Computed values

In3NAs2 (P3m1), (11-20)-oriented surface, 4.0 Å thick layer; DFT (PBE) (remark: doubtful: it includes the strain energy of another functional's geometry); surface energy 0.22 J/m2